Calculated properties

Compound & Symmetry & Theory & Remark & Electron band mass [m_0] \\
\hline
GaAl4N2P3 & I-4m2 & rSCAN & doubtful: the gap is so narrow that the bands may be inverted & 0.14 \\
Be4Te3S & Pm & r2SCAN+D3(BJ) & - & 0.44 \\
CsBaP & P4/nmm & HLE16 & - & 1.16 \\
Ir4Sb3AsSe4 & R3 & SCAN & - & 0.33 \\
SnPb5O8 & P-1 & r2SCAN+rVV10 & - & 0.90 \\
Na2H2Cl3F & Pm & HLE17 & - & 0.56 \\
AuInI4 & I-4 & DFT (r2SCAN) & - & 0.39 \\
CuInGa4S8 & P-42m & SG4 & - & 0.19 \\
SrGaAlTe4 & P4/nbm & DFT (PBEsol) & - & 0.23 \\
Ga4AsP2Sb & I-4 & DFT (r2SCAN) & - & 0.10 \\
BaSrS2O6 & R-3 & hybrid DFT (HSE06) & - & 1.55 \\
Sr2BaPbTe4 & P2/m & DFT (r2SCAN) & doubtful & 0.29 \\
Cd2Hg2ZnS5 & Cm & DFT-LDA & - & 0.07 \\
MgBi2O6 & C2/m & DFT (r2SCAN) & - & 0.22 \\
TiGe2O6 & P-31m & DFT (r2SCAN) & - & 1.35 \\
YAgF4 & P4/mmm & DFT (r2SCAN) & - & 0.57 \\
RbMg4Sb3 & P4/mmm & hybrid DFT (HSE06) & - & 0.36 \\
PbMg2SeTe2 & Cm & DFT (PBEsol) & - & 0.56 \\
Li5CuO2Te & P4/mmm & DFT (r2SCAN) & - & 0.68 \\
Ag2SiTe3 & C2/c & AK13 & - & 0.13 \\
K2CaPbBr6 & R3 & DFT-LDA & - & 0.72 \\
Ba3OSe2 & P-3m1 & DFT (PBEsol) & - & 0.43 \\
K2Li4AsSb & Pmm2 & r2SCAN+SOC & - & 0.27 \\
BaHfAs2O8 & P-3 & DFT (PBEsol) & - & 0.50 \\